Calculated properties

We ran DFT-r2SCAN on Rh2W in I4/mmm, no. 139 and found that its elastic-constant Debye temperature T_D is 413.7 K. When Ag3Li4 in I4/mmm, no. 139 is calculated with DFT-r2SCAN, the density is 5.313 g/cm³, the nearest-neighbor distance averaged over all atoms is 2.708 Å, the lattice parameter a is 3.182 Å, the c is 21.69 Å and the average first-shell bond length around the Li site is 2.843 Å.